Computed values

1. HfZrTaS₆ (P312): rVV10 lowest optical phonon at the zone centre (negative if imaginary) 59.82 cm⁻¹
2. Mg₅La₂Y (I4/mmm): PBEsol lowest optical phonon at the zone centre (negative if imaginary) 67.00 cm⁻¹
3. SrAu2Ga (P63/mmc): PET-OMAD-S (machine-learned potential) lowest optical phonon at the zone centre (negative if imaginary) 36.76 cm⁻¹
4. CaRuRhC2 (I-4m2): PBEsol lowest optical phonon at the zone centre (negative if imaginary) 79.47 cm⁻¹
5. CaIr₂Zn₄ (I4/mmm): PET-OMAD-S (machine-learned potential) lowest optical phonon at the zone centre (negative if imaginary) 83.99 cm⁻¹
6. Zr₂VTe₄ (C2/m): PET-OMat-S (machine-learned potential) lowest optical phonon at the zone centre (negative if imaginary) 51.61 cm⁻¹
7. Sc₄CoCu₃ (P4/mmm): SevenNet-l3i5 (machine-learned potential) lowest optical phonon at the zone centre (negative if imaginary) 51.69 cm⁻¹
8. Ti₄FeRh (P4/mmm): PET-OMat-S (machine-learned potential) lowest optical phonon at the zone centre (negative if imaginary) 104.9 cm⁻¹
9. Ru₂Co₂NiAl₅ (R3̄m): PBEsol lowest optical phonon at the zone centre (negative if imaginary) 125.8 cm⁻¹
10. Tl₃SeF (P2₁/m): PET-MAD-S 1.6 (machine-learned potential) lowest optical phonon at the zone centre (negative if imaginary) 16.73 cm⁻¹
11. Tl₃In₂I₅ (C2/m): PET-OMat-S (machine-learned potential) lowest optical phonon at the zone centre (negative if imaginary) 22.79 cm⁻¹
12. BaNiAuP (P4/nmm): PET-OMat-S (machine-learned potential) lowest optical phonon at the zone centre (negative if imaginary) 30.31 cm⁻¹
13. Ti₂Ga₅ (P4/mbm): PET-OMat-S (machine-learned potential) lowest optical phonon at the zone centre (negative if imaginary) 76.27 cm⁻¹
14. Rb₂MgHF₃ (Immm): SevenNet-0 (machine-learned potential) lowest optical phonon at the zone centre (negative if imaginary) 71.51 cm⁻¹
15. In₃As₂Sb (Cmc2₁): PBEsol lowest optical phonon at the zone centre (negative if imaginary) 30.90 cm⁻¹
16. BaIrRhSi₂ (I4̄m2): SevenNet-l3i5 (machine-learned potential) lowest optical phonon at the zone centre (negative if imaginary) 78.34 cm⁻¹